First-principles data

According to r2SCAN, CaAg2Au4Ga (R-3m) has a real part of the dielectric function at 633 nm of -17 and an imaginary part of the dielectric constant at a wavelength of 633 nm of 19.
At the r2SCAN level, Ti2PTe (R3m) shows a real part of the dielectric function at 633 nm of 3.7 and an imaginary part of the dielectric constant at a wavelength of 633 nm of 12.
At the r2SCAN level, V6RhGe (Pm-3) shows a real part of the dielectric function at 633 nm of -11 and an imaginary part of the dielectric constant at a wavelength of 633 nm of 35.
At the r2SCAN level, Ba4MgAg (P4/mmm) shows a real part of the dielectric function at 633 nm of -3.0 and an imaginary part of the dielectric constant at a wavelength of 633 nm of 7.2.
According to r2SCAN, Ni5InSe (P4/mmm) has a real part of the dielectric function at 633 nm of -10 and an imaginary part of the dielectric constant at a wavelength of 633 nm of 18.
According to r2SCAN, Mg8Au2Sn (Cm) has a real part of the dielectric function at 633 nm of -15 and an imaginary part of the dielectric constant at a wavelength of 633 nm of 29.
According to r2SCAN+rVV10, Y8P3Te4S (R-3m) has a real part of the dielectric function at 633 nm of 4.0 and an imaginary part of the dielectric constant at a wavelength of 633 nm of 9.0.
According to r2SCAN, La5Ir3In2 (I213) has a real part of the dielectric function at 633 nm of 6.2 and an imaginary part of the dielectric constant at a wavelength of 633 nm of 14.
At the r2SCAN level, CrRh4 (I4/mmm) shows a real part of the dielectric function at 633 nm of -28 and an imaginary part of the dielectric constant at a wavelength of 633 nm of 34.
At the r2SCAN level, Mg6Ni5 (Immm) shows a real part of the dielectric function at 633 nm of -7.9 and an imaginary part of the dielectric constant at a wavelength of 633 nm of 10.
At the r2SCAN level, Ag3Al5 (C2/m) shows a real part of the dielectric function at 633 nm of -23 and an imaginary part of the dielectric constant at a wavelength of 633 nm of 21.
At the r2SCAN level, LaPt2SbAs (P4/nmm) shows a real part of the dielectric function at 633 nm of 3.4 and an imaginary part of the dielectric constant at a wavelength of 633 nm of 16.